compound  space group  method  Sommerfeld coefficient γ [mJ/(mol K²)]
IrInSn  F-43m  PBEsol with the coupling to phonons  5.93
hexagonal SrSn₅  P6/mmm, no. 191  PBEsol with the coupling to phonons  12.32
LaInSn2  P4/mmm  PBEsol with the coupling to phonons  7.14
tetragonal titanium(II) telluride (TiTe)  P4/nmm, no. 129  PBEsol with the coupling to phonons  2.79
cubic NaInPb₆  Fm3̄m, no. 225  PBEsol with the coupling to phonons  15.12
tetragonal Zr₂NbH₂  I4/mmm, no. 139  PBEsol with the coupling to phonons  16.54
orthorhombic copper disulphide (CuS₂)  Pnnm, no. 58  PBEsol with the coupling to phonons  4.16
orthorhombic BaSn  Cmcm, no. 63  PBEsol with the coupling to phonons  1.91
RaAg2  Fd-3m  PBEsol with the coupling to phonons  2.74
LiPtTe  F-43m  PBEsol with the coupling to phonons  5.52
ScRh3  Pm-3m  PBEsol with the coupling to phonons  12.60
ThZrP2  R-3m  PBEsol with the coupling to phonons  6.11
cubic Zr₃Sb  Pm3̄n, no. 223  PBEsol with the coupling to phonons  27.52
tetragonal Ru₂PdBe₂  I4/mmm, no. 139  PBEsol with the coupling to phonons  9.88
tetragonal Zr₄RhCu  P4/nbm, no. 125  PBEsol with the coupling to phonons  18.51
trigonal copper(II) telluride (CuTe)  P3̄m1, no. 164  PBEsol with the coupling to phonons  3.55